## amorphous Ga-Zn-O with Ga:Zn = 1:2, Ga atom (bonded to 4 O; 3.02 Å from the defect) at interstitial H (charge -1; as H on metal; nearest metals Zn at 1.6 Å, Zn at 1.7 Å, Zn at 2.9 Å, Ga at 3.0 Å and Zn at 3.2 Å)
r²SCAN results
remark: not checked against measurements; a learned potential made the glass; usually not the lowest form at this charge; without the cell's charged background, about 0.2 eV higher per unit of positive charge; with the core hole its sign may differ
initial-state Ga 1s binding-energy shift (relative to its element's mean in the defect-free film): -0.06 eV
initial-state Ga 1s binding-energy shift (relative to the same atom without the defect): -0.02 eV